Simulation summary

[PBE] Ge₂InS₅Sb, two-dimensional structure, strained +3.6% along both in-plane axes (remark: doubtful): ionization potential = 5.8 eV